- Cu substituted at the Mo position in non-crystalline Mo₂C, mean over sites: r2SCAN (remark: not checked against measurements; a learned potential made the glass; some hops end in hardly any well; sites were chosen for an easy hop of the host's atom) migration energy for exchange with a neighbouring Mo vacancy 0.44 eV, Q − Q_self for the vacancy hop, with Mo as the self-diffusing atom (barrier difference less binding) -0.70 eV
- Ru substituted at the Mo position in non-crystalline Mo₂C, mean over sites: r2SCAN (remark: not checked against measurements; a learned potential made the glass; sites were chosen for an easy hop of the host's atom) migration energy for exchange with a neighbouring Mo vacancy 0.87 eV